First-principles data

Q: What does transition-state theory on RPBE with r2SCAN+rVV10's prefactor give for an individual Pt atom on an uncovered NiAl(110) substrate (remark: the same calculation in r2SCAN+rVV10 missed its lab check on barriers)?
A: The site-to-site jump frequency per path along the easiest direction at 25 °C is 48000 s⁻¹, the site-to-site jump frequency per path along the easiest direction at 100 °C is 1.6e+06 s⁻¹, the site-to-site jump frequency per path along the easiest direction at 250 °C is 9.1e+07 s⁻¹ and the site-to-site jump frequency per path along the easiest direction at 400 °C is 8.4e+08 s⁻¹.